First-principles data

gaseous Cr(CO)4(N2), name: tetracarbonyl(dinitrogen)chromium by ωB97M-V//ωB97X-D3(BJ) => negative-ion energy change on relaxing from the neutral's geometry -0.21 eV